Calculated properties

bare NiAl(110), ordered monolayer of the thiol C4H10S (R-SH → RS* + ½ H2, R = butyl) by r2SCAN+rVV10 on rev-vdW-DF2 geometries (remark: not checked against measurements; a small difference, which magnifies errors) -> grafting energy per additional molecule between grafting densities of 3.46 and 4.33 nm⁻² (negative = favourable) -1.5 eV
bare WC(0001), ending in W, ordered monolayer of the carboxylic acid C19H38O2 (R-COOH → RCOO* + ½ H2, R = octadecyl) by optB88-vdW on rev-vdW-DF2 geometries (remark: not checked against measurements; a small difference, which magnifies errors; at one density or more, a carboxylate has bent over, and binds through its carbon too) -> grafting energy per additional molecule between grafting densities of 3.90 and 4.55 nm⁻² (negative = favourable) -4.4 eV, grafting energy per additional molecule between grafting densities of 4.55 and 5.47 nm⁻² (negative = favourable) -4.8 eV
Si(111), with one OH on each top Si atom, ordered monolayer of the aminosilane C8H21NSi (O-H* + R-SiMe2(NMe2) → O-SiMe2R* + HNMe2, R = butyl) by BEEF-vdW on rev-vdW-DF2 geometries (remark: not checked against measurements; a small difference, which magnifies errors) -> grafting energy per additional molecule between grafting densities of 2.23 and 2.61 nm⁻² (negative = favourable) -0.7 eV, grafting energy per additional molecule between grafting densities of 2.61 and 3.13 nm⁻² (negative = favourable) 1.9 eV
bare Ir(111) surface, ordered monolayer of the thiol C6H6S (R-SH → RS* + ½ H2, R = phenyl) by r2SCAN+rVV10 on rev-vdW-DF2 geometries (remark: not checked against measurements; a thicker slab probably binds a little more strongly; a small difference, which magnifies errors) -> grafting energy per additional molecule between grafting densities of 3.93 and 4.49 nm⁻² (negative = favourable) -0.5 eV, grafting energy per additional molecule between grafting densities of 4.49 and 5.24 nm⁻² (negative = favourable) -1.1 eV
bare monoclinic ZrO2(001), ordered monolayer of the thiol C8H18S (R-SH → RS* + H*, R = octyl, H* on a surface anion) by BEEF-vdW on rev-vdW-DF2 geometries (remark: not checked against measurements; the surface may rebuild to a lower form; a small difference, which magnifies errors; at one density or more, includes a rearrangement of the surface) -> grafting energy per additional molecule between grafting densities of 2.48 and 3.73 nm⁻² (negative = favourable) -1.2 eV
bare Rh(111) surface, ordered monolayer of the carboxylic acid C12H25NO2 (R-COOH → RCOO* + ½ H2, R = 11-aminoundecyl) by rev-vdW-DF2 (remark: not checked against measurements; a small difference, which magnifies errors) -> grafting energy per additional molecule between grafting densities of 4.02 and 4.60 nm⁻² (negative = favourable) -1.6 eV, grafting energy per additional molecule between grafting densities of 4.60 and 5.36 nm⁻² (negative = favourable) -1.5 eV
bare Cu(100) surface, ordered monolayer of the carboxylic acid C7H5F9O2 (R-COOH → RCOO* + ½ H2, R = 1H,1H,2H,2H-perfluorohexyl) by BEEF-vdW on rev-vdW-DF2 geometries (remark: not checked against measurements; a small difference, which magnifies errors) -> grafting energy per additional molecule between grafting densities of 2.25 and 2.63 nm⁻² (negative = favourable) -1.2 eV, grafting energy per additional molecule between grafting densities of 2.63 and 3.16 nm⁻² (negative = favourable) -1.2 eV
hydroxylated (-111) surface of monoclinic HfO2, with 2.3 terminal and 2.3 bridging OH per square nanometre, ordered monolayer of the silanetriol C12H28O3Si (O-H* + R-Si(OH)3 → O-Si(OH)2R* + H2O, R = dodecyl) by rev-vdW-DF2 (remark: not checked against measurements; the silanes aren't cross-linked; a small difference, which magnifies errors; at one density or more, protons moved, so the layer isn't quite the equation's product; at one density or more, includes a rearrangement of the surface) -> grafting energy per additional molecule between grafting densities of 2.29 and 4.58 nm⁻² (negative = favourable) -1.3 eV
bare Ti(0001) surface, ordered monolayer of the thiol C6H6S (R-SH → RS* + ½ H2, R = phenyl) by r2SCAN+rVV10 on rev-vdW-DF2 geometries (remark: not checked against measurements; r2SCAN+rVV10's magnetism here may be an artefact; a small difference, which magnifies errors; at one density or more, a ring has leant over, and binds through its carbons; at one density or more, without spin, though the layer may be magnetic; at one density or more, a packing with broken molecules is lower, so the layer may not last) -> grafting energy per additional molecule between grafting densities of 3.85 and 4.49 nm⁻² (negative = favourable) -1.5 eV
unpassivated (010) face of β-Ga2O3, ordered monolayer of the amine C12H27N (R-NH2 → RNH2*, R = dodecyl) by r2SCAN+rVV10 on rev-vdW-DF2 geometries (remark: not checked against measurements; the uncoated surface has a lower, rebuilt form; a small difference, which magnifies errors; at one density or more, includes a rearrangement of the surface) -> grafting energy per additional molecule between grafting densities of 1.46 and 2.91 nm⁻² (negative = favourable) -2.4 eV, grafting energy per additional molecule between grafting densities of 2.91 and 4.37 nm⁻² (negative = favourable) -2.3 eV
bare Ta(110), ordered monolayer of the thiol C12H23F3S (R-SH → RS* + ½ H2, R = 12,12,12-trifluorododecyl) by optB88-vdW on rev-vdW-DF2 geometries (remark: not checked against measurements; a small difference, which magnifies errors) -> grafting energy per additional molecule between grafting densities of 3.26 and 3.72 nm⁻² (negative = favourable) -3.2 eV, grafting energy per additional molecule between grafting densities of 3.72 and 4.35 nm⁻² (negative = favourable) -3.8 eV
bare α-Al2O3(0001), ordered monolayer of the carboxylic acid C8H8O2 (R-COOH → RCOO* + H*, R = benzyl, H* on a surface anion) by rev-vdW-DF2 (remark: not checked against measurements; a small difference, which magnifies errors) -> grafting energy per additional molecule between grafting densities of 2.56 and 3.41 nm⁻² (negative = favourable) -2.2 eV
uncoated hexagonal La2O3 (0001), ordered monolayer of the amine C8H19N (R-NH2 → RNH2*, R = octyl) by rev-vdW-DF2 (remark: not checked against measurements; a small difference, which magnifies errors) -> grafting energy per additional molecule between grafting densities of 2.99 and 3.74 nm⁻² (negative = favourable) -1.4 eV, grafting energy per additional molecule between grafting densities of 3.74 and 4.99 nm⁻² (negative = favourable) -0.2 eV
clean MgO(100) surface, ordered monolayer of the sulfonic acid C6H6O3S (R-SO3H → RSO3* + H*, R = phenyl, H* on a surface anion) by optB88-vdW on rev-vdW-DF2 geometries (remark: not checked against measurements; a small difference, which magnifies errors) -> grafting energy per additional molecule between grafting densities of 3.25 and 3.79 nm⁻² (negative = favourable) -3.1 eV, grafting energy per additional molecule between grafting densities of 3.79 and 4.55 nm⁻² (negative = favourable) -1.4 eV
bare Pd(111), ordered monolayer of the amine C10H6F17N (R-NH2 → RNH2*, R = 1H,1H,2H,2H-perfluorodecyl) by r2SCAN+rVV10 on rev-vdW-DF2 geometries (remark: not checked against measurements; r2SCAN+rVV10's magnetism here may be an artefact; a small difference, which magnifies errors) -> grafting energy per additional molecule between grafting densities of 2.54 and 3.05 nm⁻² (negative = favourable) -1.7 eV, grafting energy per additional molecule between grafting densities of 3.05 and 3.81 nm⁻² (negative = favourable) -1.8 eV
bare tetragonal W2N(001), of the β-Mo2N type, ordered monolayer of the carboxylic acid C19H38O2 (R-COOH → RCOO* + ½ H2, R = octadecyl) by r2SCAN+rVV10 on rev-vdW-DF2 geometries (remark: not checked against measurements; the uncoated surface has a lower, rebuilt form; a small difference, which magnifies errors) -> grafting energy per additional molecule between grafting densities of 3.64 and 5.46 nm⁻² (negative = favourable) -4.8 eV